Calculated properties

Compound & Symmetry & System & Method & Remark & Average volume per atom [Å^3/atom] \\
\hline
VIr$_4$Fe$_3$ & #139 & - & PBEsol & not the ground state; doubtful: it relaxed to a cell whose proportions differ from the given one's by over 8% & 12.7 \\
Ta$_2$Mo$_4$C$_3$ & #12 & C2/m-type order, 39% pairs of dissimilar atoms & PBEsol & - & 12.7 \\
Ba$_2$ZnSeO$_6$ & #225 & - & SevenNet-0 (machine-learned potential) & - & 13.3 \\
Au$_3$Sn & #59 & - & MACE-MPA-0 (machine-learned potential) & - & 19.7 \\